Calculated properties

| crystal | case | method | remark | binding energy (positive if bound) relative to interstitial H 4.3 Å into the β-Ga2O3 (Fermi level at the VBM of β-Ga2O3) [eV] |
|---|---|---|---|---|
| N on O's site with added H near the interface of amorphous Al2O3 on β-Ga2O3(-201) | 3.3 Å into the β-Ga2O3 from interface 1 | DFT-HSE06 | one site in one model; includes a wider rearrangement of the stack; an unsure charge correction; the passivant doesn't stay bonded at the defect; not checked against measurements | -0.87 |